{"compound": "rhombohedral Sc4PtCu2Al", "space_group": "R-3m, no. 166", "method": "PET-MAD-S 1.6 (machine-learned potential)", "remark": "without LO-TO splitting", "top zone-centre optical mode [cm-1]": 299}
{"compound": "orthorhombic Zr5Ga2Sb", "space_group": "Fmmm, no. 69", "system": "neutral gallium antisite on the zirconium site (GaZr) (11-fold site), vs. pure elements, 32 atoms/cell", "method": "PBEsol", "ΔEf [eV]": 0.99}